DFT (PBE) gives a (11-20) slab of Ga3AsSb2 (space group P3m1) (film thickness 6.3 Å) (remark: doubtful: it includes the strain energy of another functional's geometry) a surface energy of 0.5 J/m2.